Relaxed structures from a DFT study of Sn(NMe2)4 adsorbed on bare Pd(111)

They can include metastable forms and reference structures, such as a clean host or a free molecule. Learned potentials proposed many of the starting structures, and made any amorphous part.

A slab (C8H24N4Pd64Sn), relaxed in r2SCAN+rVV10 with the first 32 atoms held:
101
Lattice="11.0037 0 0 -5.5019 9.5295 0 0 0 31" pbc="T T F"
Pd 0 1.589 5
Pd 2.751 1.589 5
Pd 5.503 1.589 5
Pd 8.254 1.589 5
Pd -1.375 3.971 5
Pd 1.375 3.971 5
Pd 4.127 3.971 5
Pd 6.878 3.971 5
Pd -2.751 6.354 5
Pd 0 6.354 5
Pd 2.751 6.354 5
Pd 5.503 6.354 5
Pd -4.127 8.736 5
Pd -1.375 8.736 5
Pd 1.375 8.736 5
Pd 4.127 8.736 5
Pd 1.375 0.794 7.246
Pd 4.127 0.794 7.246
Pd 6.878 0.794 7.246
Pd 9.629 0.794 7.246
Pd 0 3.177 7.246
Pd 2.751 3.177 7.246
Pd 5.503 3.177 7.246
Pd 8.254 3.177 7.246
Pd -1.375 5.559 7.246
Pd 1.375 5.559 7.246
Pd 4.127 5.559 7.246
Pd 6.878 5.559 7.246
Pd -2.751 7.942 7.246
Pd 0 7.942 7.246
Pd 2.751 7.942 7.246
Pd 5.503 7.942 7.246
Pd 0 0 9.469
Pd -1.375 2.383 9.476
Pd 1.376 2.386 9.468
Pd 4.127 2.385 9.467
Pd 6.88 2.379 9.469
Pd -2.746 4.765 9.47
Pd -0.001 4.779 9.487
Pd 2.756 4.779 9.504
Pd 5.508 4.763 9.474
Pd -4.127 7.147 9.47
Pd 1.388 7.141 9.512
Pd 4.118 7.138 9.508
Pd -1.371 7.161 9.51
Pd -2.739 9.523 9.501
Pd -0.01 9.52 9.508
Pd 2.74 9.524 9.488
Pd 0.007 1.586 11.739
Pd 2.752 1.593 11.726
Pd 5.529 1.6 11.716
Pd 8.267 1.589 11.736
Pd 1.373 3.947 11.717
Pd -1.366 3.962 11.737
Pd 4.146 3.961 11.726
Pd 6.893 3.963 11.733
Pd -2.749 6.327 11.723
Pd 5.526 6.346 11.729
Pd -4.131 8.733 11.729
Pd 4.151 8.753 11.722
Pd 0.008 6.338 11.77
Pd 1.398 8.737 11.768
Pd 2.784 6.346 11.876
Pd -1.391 8.736 11.87
N 2.764 6.329 13.945
N -1.415 8.778 13.939
H 8.359 0.202 14.025
H 3.324 1.234 13.996
H 3.517 4.342 14.023
H -1.493 5.365 14.029
Sn 0.677 7.554 14.041
H 5.105 1.087 14.12
H 1.737 4.495 14.127
H -2.716 7.126 14.119
H 4.077 7.973 14.118
H 4.867 6.382 14.232
H -3.523 8.712 14.189
C 4.155 0.622 14.408
C 2.686 4.958 14.423
C 3.959 6.954 14.496
C -2.614 8.153 14.479
H 7.385 1.391 14.892
H -0.536 4.193 14.937
C 7.893 0.415 14.995
C -1.043 5.172 15.011
N -0.145 6.235 15.397
N 1.491 8.886 15.391
H 4.064 0.65 15.502
H 2.764 4.938 15.518
H 3.881 6.996 15.591
H -2.556 8.132 15.577
H 8.698 0.545 15.735
H -1.86 5.061 15.741
H 5.92 0.71 16.621
C 0.532 5.934 16.637
C 0.804 9.208 16.62
H 0.918 4.903 16.657
H 1.371 6.613 16.805
H -0.036 8.532 16.793
H -0.154 6.031 17.493
H 1.484 9.123 17.482

A slab (C8H24N4Pd64Sn), relaxed in r2SCAN+rVV10 with the first 32 atoms held:
101
Lattice="11.0037 0 0 -5.5019 9.5295 0 0 0 31" pbc="T T F"
Pd 0 1.589 5
Pd 2.751 1.589 5
Pd 5.503 1.589 5
Pd 8.254 1.589 5
Pd -1.375 3.971 5
Pd 1.375 3.971 5
Pd 4.127 3.971 5
Pd 6.878 3.971 5
Pd -2.751 6.354 5
Pd 0 6.354 5
Pd 2.751 6.354 5
Pd 5.503 6.354 5
Pd -4.127 8.736 5
Pd -1.375 8.736 5
Pd 1.375 8.736 5
Pd 4.127 8.736 5
Pd 1.375 0.794 7.246
Pd 4.127 0.794 7.246
Pd 6.878 0.794 7.246
Pd 9.629 0.794 7.246
Pd 0 3.177 7.246
Pd 2.751 3.177 7.246
Pd 5.503 3.177 7.246
Pd 8.254 3.177 7.246
Pd -1.375 5.559 7.246
Pd 1.375 5.559 7.246
Pd 4.127 5.559 7.246
Pd 6.878 5.559 7.246
Pd -2.751 7.942 7.246
Pd 0 7.942 7.246
Pd 2.751 7.942 7.246
Pd 5.503 7.942 7.246
Pd 0.001 0 9.463
Pd 2.755 0.011 9.503
Pd 5.508 0.007 9.502
Pd -1.371 2.384 9.455
Pd 1.397 2.376 9.497
Pd 6.868 2.377 9.489
Pd 0.009 4.759 9.469
Pd 2.764 4.758 9.48
Pd 5.503 4.773 9.506
Pd 8.252 4.759 9.47
Pd -1.376 7.145 9.465
Pd 1.381 7.141 9.466
Pd 4.139 7.136 9.506
Pd 6.868 7.136 9.497
Pd 2.756 9.525 9.463
Pd 4.14 2.346 9.567
Pd -0.022 1.589 11.712
Pd 8.3 1.583 11.706
Pd -1.369 3.971 11.728
Pd 1.357 3.995 11.725
Pd 4.114 4.016 11.729
Pd 6.899 3.983 11.721
Pd -2.73 6.344 11.725
Pd -0.002 6.345 11.735
Pd 2.724 6.36 11.737
Pd -4.126 8.715 11.706
Pd -1.371 8.697 11.723
Pd 1.395 8.701 11.718
Pd 4.127 8.735 11.72
Pd 5.588 1.535 11.879
Pd 2.685 1.553 11.882
Pd 5.507 6.371 11.886
Sn 4.275 2.886 13.945
N 5.431 6.401 13.884
N 2.499 1.62 14.038
N 5.913 1.476 14.069
H 1.41 3.439 14.146
H 7.245 5.386 14.13
H 3.656 7.495 14.096
H 5.114 8.515 14.088
H 8.024 1.604 14.175
H 7.184 3.166 14.172
H -2.35 9.15 14.192
H -0.445 9.074 14.177
H 0.42 1.973 14.259
H 1.312 9.121 14.279
H -3.617 7.137 14.371
C 4.706 7.534 14.411
C 7.13 2.138 14.54
C 6.724 6.267 14.517
C 5.891 0.112 14.585
C 1.383 2.419 14.551
H -4.045 9.413 14.583
C 2.461 0.309 14.678
H 3.41 5.435 15.222
H 4.741 7.518 15.512
H 7.159 2.155 15.64
H 1.426 2.471 15.65
H 6.577 6.13 15.6
H 5.843 0.098 15.685
H 2.703 0.383 15.749
N 4.347 3.67 15.842
C 3.515 4.823 16.118
H 2.507 4.548 16.472
H 4.966 1.856 16.701
C 4.363 2.732 16.943
H 3.975 5.444 16.901
H 3.357 2.385 17.238
H 4.81 3.204 17.83

A slab (C8H24N4Pd64Sn), relaxed in rev-vdW-DF2 with the first 32 atoms held:
101
Lattice="11.0752 0 0 -5.5376 9.5914 0 0 0 31.2015" pbc="T T F"
Pd 0 1.599 5.032
Pd 2.769 1.599 5.032
Pd 5.539 1.599 5.032
Pd 8.308 1.599 5.032
Pd -1.384 3.997 5.032
Pd 1.384 3.997 5.032
Pd 4.154 3.997 5.032
Pd 6.923 3.997 5.032
Pd -2.769 6.395 5.032
Pd 0 6.395 5.032
Pd 2.769 6.395 5.032
Pd 5.539 6.395 5.032
Pd -4.154 8.793 5.032
Pd -1.384 8.793 5.032
Pd 1.384 8.793 5.032
Pd 4.154 8.793 5.032
Pd 1.384 0.799 7.293
Pd 4.154 0.799 7.293
Pd 6.923 0.799 7.293
Pd 9.692 0.799 7.293
Pd 0 3.198 7.293
Pd 2.769 3.198 7.293
Pd 5.539 3.198 7.293
Pd 8.308 3.198 7.293
Pd -1.384 5.595 7.293
Pd 1.384 5.595 7.293
Pd 4.154 5.595 7.293
Pd 6.923 5.595 7.293
Pd -2.769 7.994 7.293
Pd 0 7.994 7.293
Pd 2.769 7.994 7.293
Pd 5.539 7.994 7.293
Pd 11.071 0.002 9.527
Pd 1.381 2.403 9.527
Pd 4.151 2.401 9.525
Pd 6.922 2.396 9.528
Pd 9.689 2.4 9.535
Pd -2.767 4.798 9.529
Pd -0.004 4.814 9.547
Pd 5.541 4.795 9.533
Pd 6.92 7.195 9.528
Pd 2.752 9.586 9.548
Pd 2.77 4.812 9.563
Pd -1.382 7.21 9.572
Pd 1.396 7.188 9.576
Pd 4.141 7.186 9.566
Pd -2.759 9.586 9.561
Pd -0.013 9.581 9.569
Pd 0 1.6 11.811
Pd 2.763 1.608 11.794
Pd 5.558 1.613 11.782
Pd 8.314 1.603 11.803
Pd -1.383 3.992 11.804
Pd 1.374 3.977 11.784
Pd 4.167 3.989 11.794
Pd 6.932 3.992 11.807
Pd -2.773 6.373 11.791
Pd 5.557 6.39 11.796
Pd -4.166 8.794 11.796
Pd 1.4 8.795 11.847
Pd 4.17 8.813 11.792
Pd 0.002 6.385 11.851
Pd 2.799 6.389 11.957
Pd -1.409 8.797 11.952
N 2.792 6.36 14.046
N -1.435 8.847 14.041
H 8.408 0.188 14.15
H 3.34 1.248 14.107
H 3.539 4.363 14.135
H 5.133 1.1 14.21
H 1.748 4.523 14.217
H -1.492 5.412 14.172
H -2.738 7.184 14.23
Sn 0.681 7.605 14.158
H 4.109 8.011 14.229
H 4.902 6.41 14.349
H -3.549 8.78 14.315
C 4.179 0.632 14.513
C 2.701 4.986 14.527
C 3.986 6.986 14.609
C -2.631 8.216 14.595
H 7.45 1.391 15.043
C 7.953 0.401 15.133
H -0.542 4.234 15.107
C -1.047 5.224 15.165
N 1.508 8.94 15.536
H 4.1 0.66 15.617
H 2.767 4.966 15.632
N -0.145 6.288 15.552
H 3.9 7.027 15.713
H -2.56 8.193 15.701
H 8.773 0.518 15.872
H -1.876 5.124 15.898
H 5.952 0.717 16.75
H 0.946 4.948 16.799
C 0.546 5.984 16.786
C 0.811 9.272 16.761
H -0.028 8.586 16.945
H 1.383 6.676 16.96
H 1.498 9.206 17.63
H -0.144 6.066 17.652

A slab (C8H24N4Pd64Sn), relaxed in vdW-DF2 with the first 32 atoms held:
101
Lattice="11.5682 0 0 -5.7841 10.0183 0 0 0 32.5903" pbc="T T F"
Pd 0 1.671 5.256
Pd 2.892 1.671 5.256
Pd 5.785 1.671 5.256
Pd 8.677 1.671 5.256
Pd -1.446 4.175 5.256
Pd 1.445 4.175 5.256
Pd 4.339 4.175 5.256
Pd 7.231 4.175 5.256
Pd -2.892 6.68 5.256
Pd 0 6.68 5.256
Pd 2.892 6.68 5.256
Pd 5.785 6.68 5.256
Pd -4.339 9.184 5.256
Pd -1.446 9.184 5.256
Pd 1.445 9.184 5.256
Pd 4.339 9.184 5.256
Pd 1.445 0.835 7.618
Pd 4.339 0.835 7.618
Pd 7.231 0.835 7.618
Pd 10.123 0.835 7.618
Pd 0 3.34 7.618
Pd 2.892 3.34 7.618
Pd 5.785 3.34 7.618
Pd 8.677 3.34 7.618
Pd -1.446 5.844 7.618
Pd 1.445 5.844 7.618
Pd 4.339 5.844 7.618
Pd 7.231 5.844 7.618
Pd -2.892 8.349 7.618
Pd 0 8.349 7.618
Pd 2.892 8.349 7.618
Pd 5.785 8.349 7.618
Pd 11.562 0.001 9.94
Pd 1.441 2.51 9.938
Pd 4.338 2.502 9.937
Pd 7.232 2.5 9.943
Pd -2.887 5.011 9.945
Pd 5.792 5.005 9.946
Pd -4.336 7.516 9.94
Pd 10.119 2.506 9.952
Pd -0.004 5.039 9.975
Pd 2.897 5.029 9.992
Pd -1.434 7.534 10.009
Pd 1.462 7.505 10.017
Pd 4.323 7.499 9.997
Pd -2.872 10.006 9.989
Pd -0.011 9.996 10.006
Pd 2.865 10.005 9.978
Pd 0.001 1.669 12.329
Pd 2.881 1.684 12.297
Pd 5.818 1.673 12.289
Pd 8.69 1.665 12.319
Pd 1.439 4.146 12.29
Pd 4.373 4.146 12.297
Pd -1.436 4.165 12.319
Pd 7.255 4.159 12.325
Pd -2.885 6.65 12.296
Pd 5.829 6.663 12.303
Pd -4.358 9.187 12.301
Pd 4.364 9.202 12.3
Pd 0.019 6.669 12.412
Pd 1.471 9.166 12.415
Pd 2.967 6.646 12.539
Pd -1.494 9.2 12.534
N 2.929 6.629 14.7
N -1.478 9.224 14.696
Sn 0.721 7.924 14.834
H 8.774 0.07 14.919
H 5.322 1.066 14.882
H 3.547 1.205 14.862
H 3.69 4.63 14.867
H 1.916 4.766 14.884
H -1.554 5.761 14.917
H -2.803 7.57 14.891
H 4.251 8.285 14.895
H 5.039 6.705 15.078
H -3.59 9.152 15.065
C 4.394 0.592 15.209
C 2.843 5.243 15.213
C 4.124 7.278 15.29
C -2.676 8.578 15.283
H 7.749 1.27 15.715
H -0.527 4.559 15.706
C 8.276 0.311 15.859
C -1.053 5.518 15.854
H 4.366 0.581 16.306
H 2.87 5.254 16.31
N -0.158 6.601 16.279
N 1.597 9.245 16.282
H 3.999 7.343 16.38
H -2.556 8.517 16.374
H 9.05 0.475 16.624
H -1.826 5.35 16.621
H 0.999 5.216 17.442
H 6.225 0.605 17.452
C 0.573 6.23 17.498
C 0.868 9.61 17.503
H 1.381 6.93 17.704
H 0.06 8.908 17.707
H -0.114 6.239 18.358
H 1.555 9.597 18.363
